DFT results

ZnBe3Se4 in P-43m, (110) surface, ending in ZnBeSe2 over Se, from the bulk band edges by HSE => ionization potential 6.3 eV